Calculated properties

Task: estimate the r2SCAN on HSE06 geometries result for N on O's site next to N on O's site in bixbyite In2O3 (space group Ia-3) (charge +2, spin 1, about C2 symmetry, nucleus: In with 4 O at 2.10 to 2.14 Å and 2 N at 2.25 Å, 2.25 Å from the atom with the most spin).
Answer: quadrupole coupling eQVzz/h of ¹¹⁵In 200 MHz and net spin on the atom (in its Voronoi cell) 0.018 electrons